Computed values

Li–K pair (neutral atoms, isolated), lowest electronic state found, classical scattering by the repulsive part of the potential, by centre-of-mass energy | scalar-relativistic PBE0 (remark: not checked against measurements) | transport cross-section σtr at E = 100 eV 1.74 Å² | transport cross-section σtr at E = 300 eV 0.759 Å² | transport cross-section σtr at E = 1000 eV 0.283 Å² | transport cross-section σtr at E = 3000 eV 0.0919 Å²
Be–Se pair (neutral atoms, isolated), lowest electronic state found, classical scattering by the repulsive part of the potential, by centre-of-mass energy | scalar-relativistic PBE0 (remark: not checked against measurements) | transport cross-section σtr at E = 100 eV 2.04 Å² | transport cross-section σtr at E = 300 eV 1.06 Å² | transport cross-section σtr at E = 1000 eV 0.457 Å² | transport cross-section σtr at E = 3000 eV 0.174 Å²